Computed values

Formula  System  Theory  Remark  Result
amorphous In-Ga-Zn oxide (In:Ga:Zn = 1:3:6)  Ga atom (bonded to 4 O; to 5 O without the defect; 3.23 Å from the defect) at interstitial H (charge +1; as a hydroxyl; nearest metals Zn at 2.4 Å, Zn at 2.5 Å, Zn at 2.6 Å, Zn at 2.8 Å and Zn at 2.9 Å)  r2SCAN  not checked against measurements; a learned potential made the glass; includes a lasting rearrangement of the glass; without the cell's charged background, about 0.2 eV higher per unit of positive charge; with the core hole its sign may differ  initial-state Ga 1s core-level shift (CLS) from the mean Ga binding energy in the defect-free film 0.18 eV; Ga 1s binding energy shift without final-state effects, relative to the same atom in the absence of the defect -0.06 eV
the reaction MoOCl* → MoO* + Cl* on Mo(321)  -  r2SCAN+rVV10//rev-vdW-DF2  the same calculation in rev-vdW-DF2 missed its lab check  forward barrier Ea,fwd, referenced to the adsorbed reactant 0.06 eV